Computed values

amorphous phase of InGaZnO<sub>4</sub> (270 K/ps quench), O atom (bonded to 1 In, 1 Ga and 1 Zn; to 1 In, 1 Ga and 2 Zn without the defect; 3.13 Å from the defect) at interstitial H (charge -1; as a hydroxyl; nearest metals Zn at 2.5 Å, Ga at 2.6 Å, Zn at 2.6 Å, Ga at 2.8 Å and In at 2.8 Å) by LAK on r2SCAN geometries (remark: such values missed their lab check; a learned potential made the glass; it may ionize in a larger cell; metals trap two of the electrons, and in HSE06 such forms are almost never as stable as charge +1) → quadrupole coupling C_Q of ¹⁷O 4.06 MHz